Q: What does r2SCAN+rVV10 give for a shorted capacitor of polar (Pca21) Hf0.5Zr0.5O2 (001) between Ru(0001) electrodes (8 cation planes thick, ordered alloy, hcp Ru strained to fit the film, abrupt single-domain model, polarization counted from cubic fluorite, polarized from bottom to top, with one O vacancy in the outermost layer at the top interface, one per 79 Å², neutral cell, planes counted from the interface that the polarization points away from) (remark: not checked against measurements; the electrode is strained by up to 5.9%)?
A: The average atoms-in-molecules (AIM) charge per cation in cation layer 1 is 2.57 e, the average atoms-in-molecules (AIM) charge per cation in cation layer 2 is 2.67 e, the average atoms-in-molecules (AIM) charge per cation in cation layer 3 is 2.67 e, the average atoms-in-molecules (AIM) charge per cation in cation layer 4 is 2.67 e, the average atoms-in-molecules (AIM) charge per cation in cation layer 5 is 2.67 e and the average atoms-in-molecules (AIM) charge per cation in cation layer 6 is 2.67 e.

Q: What does r2SCAN+rVV10 give for a short-circuited Mo(110)/ZrO2(001)/Mo(110) capacitor with a polar Pca2_1 film (8 cation planes thick, bcc Mo strained to fit the film, abrupt single-domain model, polarization counted from cubic fluorite, with 1 O removed for each outermost cation at its top interface, polarized away from the top interface, planes counted from the interface that the polarization points away from) (remark: not checked against measurements)?
A: The average atoms-in-molecules (AIM) charge per cation in cation layer 1 is 2.14 e, the average atoms-in-molecules (AIM) charge per cation in cation layer 2 is 2.67 e, the average atoms-in-molecules (AIM) charge per cation in cation layer 3 is 2.68 e, the average atoms-in-molecules (AIM) charge per cation in cation layer 4 is 2.68 e, the average atoms-in-molecules (AIM) charge per cation in cation layer 5 is 2.68 e and the average atoms-in-molecules (AIM) charge per cation in cation layer 6 is 2.68 e.

Q: What does r2SCAN+rVV10 give for a short-circuited V(110)/Hf0.5Zr0.5O2(001)/V(110) capacitor with a polar Pca2_1 film (8 cation planes thick, ordered alloy, bcc V strained to fit the film, abrupt single-domain model, polarization counted from cubic fluorite, polarized from bottom to top, with one O moved from the film's outermost layer into the electrode at the bottom interface, one per 79 Å², neutral cell, planes counted from the interface that the polarization points away from) (remark: not checked against measurements)?
A: The average atoms-in-molecules (AIM) charge per cation in cation layer 1 is 2.28 e, the average atoms-in-molecules (AIM) charge per cation in cation layer 2 is 2.67 e, the average atoms-in-molecules (AIM) charge per cation in cation layer 3 is 2.67 e, the average atoms-in-molecules (AIM) charge per cation in cation layer 4 is 2.67 e, the average atoms-in-molecules (AIM) charge per cation in cation layer 5 is 2.67 e and the average atoms-in-molecules (AIM) charge per cation in cation layer 6 is 2.67 e.